Simulation summary

Formula	Space group	Case	Method	Lattice parameter along the a axis [Å]	Length of lattice vector b [Å]	Unit-cell parameter c [Å]	Crystal density [g cm⁻³]	Mean distance to the closest neighbouring atom [Å]	Minimum first-shell coordination distance d_min of Te [Å]
Pb4SnS2Te3	C2/m	-1% biaxial strain in the (001) plane	DFT (PBEsol)	13.69	6.173	9.794	7.860	2.975	3.087